First-principles data

In-Ga-Zn oxide (amorphous, 4:2:3 metal atomic ratio), In atom (bonded to 5 O at 2.04 to 2.40 Å), defect-free quenched configuration #4 | HSE06 on r²SCAN geometries (remark: such values missed their lab check, which had only other elements; a learned potential made the glass) | ¹¹⁵In quadrupolar coupling constant C_Q 280 MHz
In-Ga-Zn oxide (amorphous, 2:1:2 metal atomic ratio), In atom (bonded to 5 O at 2.08 to 2.16 Å), defect-free quenched configuration #2 | r²SCAN (remark: such values missed their lab check, which had only other elements; a learned potential made the glass) | ¹¹⁵In quadrupolar coupling constant C_Q 104 MHz | asymmetry ηQ of the quadrupole coupling tensor 0.46
amorphous In-Zn oxide (In:Zn = 5:1), In atom (bonded to 6 O; 2.81 Å from the defect) at interstitial H (charge -1; as a hydroxyl; nearest metals In at 2.7 Å, In at 2.8 Å, In at 2.8 Å, In at 2.8 Å and In at 2.9 Å) | LAK on r²SCAN geometries (remark: such values missed their lab check, which had only other elements; a learned potential made the glass; metals trap two of the electrons, and in HSE06 such forms are almost never as stable as charge +1; includes a lasting rearrangement of the glass) | ¹¹⁵In quadrupolar coupling constant C_Q 135 MHz
In-Ga-Zn oxide (amorphous, 10:1:1 metal atomic ratio), In atom (bonded to 5 O; 3.63 Å from the defect) at an O vacancy holding one H (charge +1; as H on metal; the missing O was bonded to 3 In; nearest metals In at 2.1 Å, In at 2.2 Å, In at 2.3 Å, In at 3.5 Å and In at 3.8 Å) | HSE06 on r²SCAN geometries (remark: such values missed their lab check, which had only other elements; a learned potential made the glass) | ¹¹⁵In quadrupolar coupling constant C_Q -153 MHz
In-Ga-Zn oxide (amorphous, 3:1:2 metal atomic ratio), In atom (bonded to 6 O at 2.09 to 2.32 Å), defect-free quenched configuration #5 | LAK on r²SCAN geometries (remark: such values missed their lab check, which had only other elements; a learned potential made the glass) | ¹¹⁵In quadrupolar coupling constant C_Q -266 MHz
amorphous In-Ga-Zn oxide (In:Ga:Zn = 2:1:1), In atom (bonded to 6 O at 2.08 to 2.47 Å), defect-free, quenched sample 3 | r²SCAN (remark: such values missed their lab check, which had only other elements; a learned potential made the glass; the sign means little, as η is near 1) | ¹¹⁵In quadrupolar coupling constant C_Q -223 MHz | asymmetry ηQ of the quadrupole coupling tensor 0.93
amorphous InGaZnO4 of low density (5.24 g/cm³), In atom (bonded to 5 O at 2.04 to 2.35 Å), defect-free, quenched sample 7 | r²SCAN (remark: such values missed their lab check, which had only other elements; a learned potential made the glass) | ¹¹⁵In quadrupolar coupling constant C_Q 236 MHz | asymmetry ηQ of the quadrupole coupling tensor 0.52
In-Ga-Zn oxide (amorphous, 4:1:1 metal atomic ratio), In atom (bonded to 6 O at 2.10 to 2.33 Å), defect-free quenched configuration #1 | r²SCAN (remark: such values missed their lab check, which had only other elements; a learned potential made the glass; the sign means little, as η is near 1) | ¹¹⁵In quadrupolar coupling constant C_Q 161 MHz | asymmetry ηQ of the quadrupole coupling tensor 1
amorphous In2O3, In atom (bonded to 6 O at 2.06 to 2.53 Å), defect-free, quenched sample 4 | r²SCAN with semicore states (remark: such values missed their lab check, which had only other elements; a learned potential made the glass) | ¹¹⁵In quadrupolar coupling constant C_Q 248 MHz
amorphous In-Ga oxide (In:Ga = 1:1), In atom (bonded to 7 O; 2.69 Å from the defect) at interstitial H (charge +1; as a hydroxyl; nearest metals In at 2.6 Å, In at 2.7 Å, In at 2.7 Å, In at 3.0 Å and Ga at 3.0 Å) | HSE06 on r²SCAN geometries (remark: such values missed their lab check, which had only other elements; a learned potential made the glass; includes a lasting rearrangement of the glass) | ¹¹⁵In quadrupolar coupling constant C_Q -208 MHz
amorphous In-Zn oxide (In:Zn = 2:1), In atom (bonded to 5 O and 1 H; to 5 O without the defect; 1.99 Å from the defect) at an O vacancy holding one H (charge -1; as H on metal; the missing O was bonded to 3 In and 1 Zn; nearest metals In at 1.8 Å, In at 2.0 Å, Zn at 2.1 Å, In at 3.2 Å and In at 3.4 Å) | HSE06 on r²SCAN geometries (remark: such values missed their lab check, which had only other elements; a learned potential made the glass; it may ionize in a larger cell; metals trap two of the electrons, and in HSE06 such forms are almost never as stable as charge +1; includes a lasting rearrangement of the glass) | ¹¹⁵In quadrupolar coupling constant C_Q -164 MHz
In-Ga-Zn oxide (amorphous, 5:1:6 metal atomic ratio), In atom (bonded to 5 O; 3.85 Å from the defect) at interstitial H (charge -1; as a hydroxyl; nearest metals Zn at 2.1 Å, In at 2.4 Å, Zn at 2.5 Å, Zn at 2.6 Å and Zn at 2.9 Å) | HSE06 on r²SCAN geometries (remark: such values missed their lab check, which had only other elements; a learned potential made the glass; the structure isn't a minimum in HSE06; it may ionize in a larger cell; metals trap two of the electrons, and in HSE06 such forms are almost never as stable as charge +1; includes a lasting rearrangement of the glass) | ¹¹⁵In quadrupolar coupling constant C_Q 113 MHz
In-Ga-Zn oxide (amorphous, 1:1:2 metal atomic ratio), In atom (bonded to 5 O at 2.06 to 2.30 Å), defect-free quenched configuration #6 | r²SCAN (remark: such values missed their lab check, which had only other elements; a learned potential made the glass) | ¹¹⁵In quadrupolar coupling constant C_Q -138 MHz | asymmetry ηQ of the quadrupole coupling tensor 0.12
amorphous In-Ga-Zn oxide (In:Ga:Zn = 3:1:1), In atom (bonded to 5 O; to 6 O without the defect; 3.09 Å from the defect) at interstitial H (charge +1; as a hydroxyl; nearest metals In at 2.5 Å, In at 2.8 Å, In at 2.9 Å, In at 3.1 Å and In at 3.1 Å) | LAK on r²SCAN geometries (remark: such values missed their lab check, which had only other elements; a learned potential made the glass) | ¹¹⁵In quadrupolar coupling constant C_Q 121 MHz
In-Ga-Zn oxide (amorphous, 2:2:1 metal atomic ratio), In atom (bonded to 5 O; 3.01 Å from the defect) at interstitial H (charge -1; as a hydroxyl; nearest metals Zn at 2.5 Å, In at 2.6 Å, In at 2.6 Å, Zn at 2.9 Å and Ga at 3.0 Å) | HSE06 on r²SCAN geometries (remark: such values missed their lab check, which had only other elements; a learned potential made the glass; metals trap two of the electrons, and in HSE06 such forms are almost never as stable as charge +1; includes a lasting rearrangement of the glass) | ¹¹⁵In quadrupolar coupling constant C_Q -161 MHz
In-Ga-Zn oxide (amorphous, 1:1:4 metal atomic ratio), In atom (bonded to 5 O at 2.06 to 2.53 Å), defect-free quenched configuration #4 | LAK on r²SCAN geometries (remark: such values missed their lab check, which had only other elements; a learned potential made the glass) | ¹¹⁵In quadrupolar coupling constant C_Q 207 MHz
In-Ga-Zn oxide (amorphous, 2:3:1 metal atomic ratio), In atom (bonded to 6 O; to 5 O without the defect; 3.54 Å from the defect) at an O vacancy holding one H (charge +1; as H on metal; the missing O was bonded to 2 In, 1 Ga and 1 Zn; nearest metals Ga at 1.8 Å, In at 2.1 Å, Zn at 2.5 Å, In at 2.5 Å and In at 3.6 Å) | HSE06 on r²SCAN geometries (remark: such values missed their lab check, which had only other elements; a learned potential made the glass) | ¹¹⁵In quadrupolar coupling constant C_Q 383 MHz
amorphous In-Ga oxide (In:Ga = 3:1), In atom (bonded to 4 O; to 5 O without the defect; 3.24 Å from the defect) at interstitial H (charge +1; as a hydroxyl; nearest metals In at 2.4 Å, Ga at 2.7 Å, In at 2.7 Å, In at 2.8 Å and In at 2.9 Å) | r²SCAN (remark: such values missed their lab check, which had only other elements; a learned potential made the glass; the sign means little, as η is near 1) | ¹¹⁵In quadrupolar coupling constant C_Q -248 MHz | asymmetry ηQ of the quadrupole coupling tensor 0.90
amorphous InGaO_x (In/Ga = 2/1), In atom (with a share of the trapped electrons; neighbours O at 2.15, 2.23, 2.24, 2.27 and 2.31 Å; nearest metal In at 2.79 Å; 1.99 Å from the defect) at an O vacancy (charge 0; the missing O was bonded to 3 In and 1 Ga; nearest metals In at 1.7 Å, In at 2.0 Å, Ga at 2.2 Å, In at 2.7 Å and Ga at 3.3 Å) | r²SCAN (remark: such values missed their lab check, which had only other elements; a learned potential made the glass; includes a lasting rearrangement of the glass) | ¹¹⁵In quadrupolar coupling constant C_Q -120 MHz | asymmetry ηQ of the quadrupole coupling tensor 0.51
amorphous In-Zn oxide (In:Zn = 1:3), In atom (bonded to 6 O; 3.89 Å from the defect) at an O vacancy (charge 0; the missing O was bonded to 2 In and 2 Zn; nearest metals Zn at 1.6 Å, In at 2.0 Å, Zn at 2.2 Å, In at 2.6 Å and Zn at 2.7 Å) | HSE06 on r²SCAN geometries (remark: such values missed their lab check, which had only other elements; a learned potential made the glass; it may ionize in a larger cell) | ¹¹⁵In quadrupolar coupling constant C_Q 107 MHz
amorphous In-Ga-Zn oxide (In:Ga:Zn = 3:2:1), In atom (bonded to 5 O at 2.03 to 2.27 Å), defect-free, quenched sample 2 | HSE06 on r²SCAN geometries (remark: such values missed their lab check, which had only other elements; a learned potential made the glass) | ¹¹⁵In quadrupolar coupling constant C_Q 131 MHz
In-Ga-Zn oxide (amorphous, 5:1:3 metal atomic ratio), In atom (bonded to 6 O; to 5 O without the defect; 3.36 Å from the defect) at an O vacancy holding two H (charge 0; as two H on metals; the missing O was bonded to 3 In and 1 Ga; nearest metals Ga at 1.9 Å, In at 2.3 Å, In at 2.3 Å, In at 2.4 Å and In at 3.5 Å) | HSE06 on r²SCAN geometries (remark: such values missed their lab check, which had only other elements; a learned potential made the glass; the sign means little, as η is near 1) | ¹¹⁵In quadrupolar coupling constant C_Q 267 MHz